With PET-OMat-S (machine-learned potential), we obtain for Ca2Au3P (space group R-3m) an E_form of -0.56 eV per atom. With DFT-PBEsol, we obtain for MoMn2AlB4 (space group Pmmm) an E_form of -0.46 eV per atom. Calculations on LaBiAl2O6 (space group P4/mmm) with DFT-r2SCAN yield an E_form of -2.97 eV per atom. Calculations on CaSc2SiO6 (space group Cc) with DFT-r2SCAN yield an E_form of -3.47 eV per atom. With PET-MAD-S 1.6 (machine-learned potential), we obtain for Cu2Ge3Se5 (space group R-3m) an E_form of -0.14 eV per atom. With vdW-DF-cx, we obtain for W2IrPtNi2 (space group P4mm) (remark: doubtful: it includes the strain energy of another functional's geometry) an E_form of -0.05 eV per atom. Calculations on Cd3HfSe2Br6 (space group P21/c) with MS1 (remark: doubtful: it includes the strain energy of another functional's geometry) yield an E_form of -1.01 eV per atom. Calculations on TiRh2Al (space group P4/mmm) with DFT-PBEsol yield an E_form of -0.92 eV per atom. Calculations on C18H12AuS12 (space group P-1) with HSE06+D3(BJ) yield an E_form of 0.06 eV per atom. Calculations on Cs2KHfOF5 (space group I4mm) with DFT-PBEsol yield an E_form of -3.19 eV per atom. With DFT-HSE06, we obtain for In3Al2P5 (space group C2/m) (remark: doubtful: it includes the strain energy of another functional's geometry) an E_form of -0.12 eV per atom. Calculations on Pb2Cd2SnSe5 (space group C2/m) with DFT-HSE06 yield an E_form of -0.55 eV per atom. Calculations on Ba2Ag3Se2Te2 (space group I4/mmm) with vdW-DF-cx yield an E_form of -0.78 eV per atom. With MACE-MPA-0 (machine-learned potential), we obtain for WMo11 (space group Immm) an E_form of 0.00 eV per atom. With DFT-HSE06, we obtain for Na2TaNbO6 (space group Imm2) an E_form of -2.69 eV per atom. Calculations on NiAg (space group Pmma) with rSCAN (remark: doubtful: it includes the strain energy of another functional's geometry) yield an E_form of 0.33 eV per atom. Calculations on Ta2Nb3Ti2 (space group R-3m) with DFT-HSE06 yield an E_form of 0.09 eV per atom. With DFT-PBEsol, we obtain for KLiMnCl6 (space group P312) an E_form of -1.39 eV per atom. Calculations on AuAg3 (space group Pmm2) with AM05 yield an E_form of -0.03 eV per atom. Calculations on Ba2Ir2Al7Cd (space group P2/m) with DFT-HSE06 yield an E_form of -0.53 eV per atom. With DFT-PBEsol, we obtain for Ca2Ni2Cu (space group Immm) an E_form of -0.13 eV per atom. With SevenNet-l3i5 (machine-learned potential), we obtain for Ti3Ag3Co2 (space group R-3m) an E_form of 0.18 eV per atom. Calculations on RhCo6Pd (space group P-6m2) with PET-OMat-S (machine-learned potential) yield an E_form of 0.02 eV per atom. Calculations on MgBeZn2Se4 (space group I-42m) with DFT-PBEsol yield an E_form of -0.82 eV per atom.